[r2SCAN+rVV10] Ge₂Bi₂S₅ (space group P-3m1), biaxial ε_∥ = +2.4%, (0001) plane: onset of strong absorption (10 per μm) = 1.548 eV, reflectance at 589 nm = 49.63 %, refractive index at 589 nm = 5.132, extinction coefficient at 589 nm = 1.775, refractive index at 193 nm = 0.851, extinction coefficient at 193 nm = 1.674